Calculated properties

[HSE06 ΔSCF on r2SCAN geometries] a-In-Zn-O (cation ratio In:Zn = 1:5), Zn atom (neighbours O at 1.93, 1.94 and 2.02 Å; H at 1.69 Å; nearest metal Zn at 2.70 Å; 1.69 Å from the defect) at an O vacancy holding one H (charge +1; as H on metal; the missing O was bonded to 1 In and 3 Zn; nearest metals Zn at 2.0 Å, Zn at 2.2 Å, In at 2.6 Å, Zn at 2.7 Å and Zn at 3.2 Å) (remark: not checked against measurements; a learned potential made the glass; without the cell's charged background, about 0.2 eV higher per unit of positive charge): ΔBE(Zn 2p) relative to the Zn mean in the defect-free film = 0.08 eV
[r2SCAN+rVV10] amorphous CaMgSi2O6, reaction Ca-O + H2 → Ca-H + H-O of one molecule with one Ca-O bond, at one 2.47 Å bond picked as typical, with the attacked Ca bonded to 5 O, and the leaving O to 1 Si, 2 Mg and 1 Ca at angles of 92°, 97° and 117° to the bond, in the product (remark: a learned potential made the glass; other bonds change too): attacked-Ca Bader charge = 1.64 e, leaving O Bader charge = -1.54 e, Bader charge on the attacking H atom of the molecule = -0.69 e, QTAIM charge of the transferred H atom = 0.66 e